{"formula": "monoclinic Sb4S3Te2Se", "sg": "No. 6", "xc": "r2SCAN+D3(BJ)", "volume [Å³/atom]": 28.3}
{"formula": "cubic Na3LiH4", "sg": "No. 221", "xc": "PET-MAD-S 1.6+D3(BJ) (machine-learned potential)", "formation energy [eV/atom]": -0.30}
{"formula": "monoclinic ZrPtP2F2", "sg": "No. 6", "case": "sheet, 2L", "xc": "PBE+D3(BJ)", "remark": "doubtful", "mean spacing of the layers [Å]": 6.596}
{"formula": "hexagonal Ge3Si3N8", "sg": "No. 174", "case": "neutral point defect V(Si), 28-atom supercell, referenced to the pure elements", "xc": "MACE-MPA-0 (machine-learned potential)", "formation energy [eV]": 11.43}
{"formula": "SrSi", "case": "(100) film, thickness ≈ 9 Å, Sc substituted for the outermost Sr", "xc": "LDA", "mean distance to the nearest neighbour [Å]": 2.696, "height between the outermost atoms [Å]": 6.672, "distance from a replaced site to the nearest atom of the rest of the film [Å]": 2.704}
{"formula": "tetragonal IrPdGe", "sg": "No. 129", "case": "point defect Zn(Pd), site fraction 1/8", "xc": "PBE", "density of states within about 0.4 eV of the Fermi level [states/eV per atom]": 0.539}
{"formula": "rhombohedral InGaMgO4", "sg": "No. 160", "case": "neutral point defect In(Ga), 28-atom supercell", "xc": "HSE06@PBE", "calculated widest gap near the Fermi level [eV]": 3.717, "calculated gap between filled and empty levels [eV]": 3.717}
{"formula": "monoclinic Ba3CdGe4Si", "sg": "No. 8", "xc": "PBEsol", "volume [Å³/atom]": 26.7}